Computed values

crystal; space group; method; D(E) averaged from about 0.2 eV below to about 0.2 eV above EF [states/eV per atom]
N3 Nb1 Zr2; I4/mmm; WC; 0.402